First-principles data

Rh₃Se₈ (R3̄) by r2SCAN-L -> density of states within about 0.4 eV of the Fermi level 0.337 states/eV per atom
ScLuC₃N₆ (R3) by r2SCAN+rVV10 -> hole mass (harmonic mean over directions) 1.079 m_e